{"formula": "InGaZnO4 with an amorphous structure", "case": "O atom (bonded to 3 In and 1 Ga; 2.65 Å from the defect) at interstitial H (charge -1; as H on metal; nearest metals Ga at 1.6 Å, In at 2.5 Å, In at 2.8 Å, In at 3.1 Å and Ga at 3.2 Å)", "xc": "DFT (r2SCAN)", "remark": "not checked against measurements; a learned potential made the glass; usually not the lowest form at this charge; without the cell's charged background, about 0.2 eV higher per unit of positive charge; with the core hole its sign may differ", "initial-state O 1s core-level shift (CLS) from the mean O binding energy in the defect-free film [eV]": 0.00, "initial-state ΔBE(O 1s) vs. the same atom without the defect [eV]": -0.09}